Calculated properties

With RPBE ΔSCF on r²SCAN+rVV10 geometries, we obtain for a surface Cu atom (bonded to 9 Cu, and to Ge of the adsorbate; level with the adsorbate-free surface's top heavy atom) beside reacted Ge(OMe)4 (split into C3H9GeO3 (on Cu) and CH3O (on Cu)) on bare Cu(111) (coverage 1.14 per nm²) (remark: its lab check passed, but had no case like this; other products may be lower) a core-level Cu 2p3/2 binding energy (from the Fermi level, calibrated to one measured line) of 933.10 eV and a core-level Cu 2p3/2 binding-energy shift (relative to the substrate's own line) of 0.29 eV.